Calculations on the point defect Pb<sub>Ta</sub> in hexagonal tantalum heminitride (P-31m, trigonal) (sublattice concentration 1/18) with mBEEF (remark: doubtful: it includes the strain energy of another functional's geometry) yield a ΔE<sub>sub</sub> of 4.8 eV.

Calculations on a (10-10) slab of Mg<sub>3</sub>Sc<sub>3</sub>Pd<sub>2</sub>Au (P-62m, hexagonal) (12.4 Å slab) with HSE12 yield a density of electronic states g(E) within roughly 0.2 eV on either side of the Fermi level of 0.598 states/eV per atom.